First-principles data

When BrClNP (Cm, no. 8) (1 + 1 superlattice) is calculated with GLLB-SC, the calculated electronic band gap is 6.43 eV.